Computed values

| crystal | case | theory | remark | result |
|---|---|---|---|---|
| HF adsorbate on a clean RuO2(110) substrate | coverage 0.85 per nm², reacted: split into F (on Ru) and H (on O), 1 F-H bond opened | RPBE | the slab's magnetism is unchecked | closest bonding distance of adsorbate F to surface Ru 1.95 Å |
| CH3F adsorption complex on clean Ru(0001) | coverage 0.99 × 10¹⁴ cm⁻², molecular state | r2SCAN+rVV10 | - | closest bonding distance of adsorbate F to surface Ru 2.39 Å; largest Δd(C-F) on adsorption 0.030 Å; largest Δd(C-H) on adsorption -0.002 Å |